Within r2SCAN, MnGeSe4 in C2/m, #12 (on the lattice of MnGeS4) is found to have a DOS within ~0.2 eV of E_F of 0.231 states/eV per atom, a spin polarization near the Fermi level of 14.51 % and a maximum site-projected spin moment of 3.042 Bohr magnetons.

ordered CdHf0.5Ti0.5O3 in R3, #146 (+1.5% uniaxial strain along [0001]) was studied in PBEsol, where its average volume per atom equals 12.5 Å^3/atom.

Within v2-sregTM, C7H5BrO2 in P21, #4 is found to have a computed band gap of 2.33 eV.

CoRu5Sn6 in C2/m, #12 (+1.2% biaxial strain in the (001) plane) was studied in HSE06 (remark: doubtful: the cell isn't fully relaxed), where its average volume per atom equals 19.6 Å^3/atom.

Within rev-vdW-DF2, HgSnS in Cmcm, #63 (at 0.5 GPa) is found to have an average volume per atom of 26.2 Å^3/atom.

Within r2SCAN, SbGa3Se4Te2 in Cm is found to have a mean Sb-site bond distance (CN = 4) of 2.885 Å.

Within r2SCAN, Cu8Pb in I4/mmm, #139 is found to have a ρ_calc of 10.10 g/cc, a mean nearest-neighbour distance of 2.491 Å, a lattice parameter along the a axis of 7.900 Å, a c of 3.771 Å and a mean Pb-site bond distance (CN = 12) of 2.738 Å.

ordered Ir2Mg0.5Zn0.5Al in I4/mmm, #139 was studied in r2SCAN, where its DOS within ~0.2 eV of E_F equals 0.259 states/eV per atom.